At the EAM (force field) level, Pt3CuAl4 (R3) shows a lowest zone-centre optic mode frequency (negative when imaginary) of 50.07 cm-1.